Simulation summary

1. In$_{2}$O$_{3}$(111) (bixbyite, hydroxylated, bridging OH: 3.4 nm⁻²), surface In atom (bonded to 5 O, and to Cl of the adsorbate; 1.3 Å below the adsorbate-free surface's top heavy atom) beside reacted HCl (split into Cl (on In) and H (on O)), adsorption density 0.56 nm⁻²: r2SCAN ΔSCF on r2SCAN+rVV10 geometries (remark: its lab check passed, but had no case like this; its calibration, in a metal, may not carry over; other products may be lower) In 3d5/2 binding energy (referenced to the vacuum level of the adsorbate-free surface, calibrated to one measured line) 448.80 eV